DFT results

When NbTaNa$_2$O$_6$ (space group Imm2, #44) is calculated with r2SCAN, the V/N is 12.4 Å³ per atom. When CuCd$_5$ (space group Cmmm, #65) (at 8 GPa) is calculated with PBEsol, the DOS near E$_F$ (about ±0.2 eV) is 0.321 states/eV per atom.